Ti4Ni4Si7 in I4/mmm, tetragonal
functional: r2SCAN
V/N: 13 Å^3/atom

K2NaMg4Ga4NH2O2F24 in P1, triclinic
functional: r2SCAN
formation energy per atom: -2.9 eV per atom

AgSiTe2 in P21/c
functional: r2SCAN+rVV10
computed band-gap energy: 0.7 eV

Mo3Mn2C in P4_132, cubic
functional: r2SCAN
V/N: 13 Å^3/atom

NdMgTe3 in Pbcm, orthorhombic, spin-unpolarized
functional: r2SCAN+rVV10
formation energy per atom: -1.2 eV per atom

InAlNbSe5 in P6_3mc, hexagonal
functional: r2SCAN+rVV10
formation energy per atom: -0.8 eV per atom

TiFeSi in Pnma, orthorhombic
functional: r2SCAN
D(EF): 0.254 per eV per atom

Ta2VO6 in Pbcn, orthorhombic
functional: r2SCAN
formation energy per atom: -3.0 eV per atom

Y2Cr2S5 in P2_1/c, monoclinic
functional: r2SCAN+rVV10
computed direct gap Eg^dir: 0.56 eV

SrWBS5 in C2/m, monoclinic
functional: r2SCAN
computed direct gap Eg^dir: 0.94 eV

AuGaZrO4 in C2/m, monoclinic
functional: r2SCAN
theoretical density: 7.95 g/cm³
atomization energy per atom: 5.63 eV per atom

HfNbMn3Fe (21-30) surface in P6_3mc, hexagonal
functional: r2SCAN
work function: 3.9 eV

Sc4Mo2C3O3 in P-3m1
functional: r2SCAN
formation energy per atom: -1.8 eV per atom

Hf4TaBC4 in I4/m
functional: r2SCAN
formation energy per atom: -1.0 eV per atom

SrMn3O4 in P-43m, cubic
functional: HSE06
computed band-gap energy: 2.2 eV

MoCu6 in P-1, triclinic
functional: r2SCAN
formation energy per atom: 0.0 eV per atom